Calculated properties

diamond cubic Si [Fd-3m], Cu on Si's site, charge -2, spin 1/2, about Cs symmetry, nucleus: Si with 1 Cu at 2.31 Å and 3 Si at 2.34 to 2.37 Å, with the most spin
functional: PBEsol on HSE06 geometries
remark: the isotropic part lacks core polarization
Fermi-contact hyperfine coupling a for silicon-29: -171 MHz
²⁹Si anisotropic hyperfine parameter b (with A∥ = a + 2b): -20.3 MHz

α-quartz SiO2 [P3221, #154], silver incorporated on the silicon sublattice (Ag_Si), charge 0, spin 1/2, about C2 symmetry, nucleus: Si with 4 O at 1.61 to 1.65 Å, 1.65 Å from the atom with the most spin, mean of 2 alike
functional: r2SCAN on HSE06 geometries
remark: HSE06, which gave the structure, may spread the hole too far; the isotropic part lacks core polarization
Fermi-contact hyperfine coupling a for silicon-29: 18.3 MHz
²⁹Si anisotropic hyperfine parameter b (with A∥ = a + 2b): -1.46 MHz

4H-SiC [P63mc, #186], nickel incorporated on the silicon sublattice (Ni_Si), 4H polytype, charge -2, spin 1, on the hexagonal site of Si, about C3v symmetry, nucleus: Si with 4 C at 1.81 to 1.91 Å, 3.05 Å from the atom with the most spin, mean of 3 alike
functional: PBEsol on HSE06 geometries
remark: the isotropic part lacks core polarization
Fermi-contact hyperfine coupling a for silicon-29: -8.11 MHz
²⁹Si anisotropic hyperfine parameter b (with A∥ = a + 2b): -0.81 MHz

β-Si3N4, tantalum in an interstitial position (Ta_i), charge +1, spin 1, about S6 symmetry, nucleus: Si with 4 N at 1.71 to 1.77 Å, 2.82 Å from the atom with the most spin, mean of 6 alike
functional: DD-PBE0 on HSE06 geometries
remark: the isotropic part lacks core polarization
Fermi-contact hyperfine coupling a for silicon-29: 0.71 MHz
²⁹Si anisotropic hyperfine parameter b (with A∥ = a + 2b): -0.48 MHz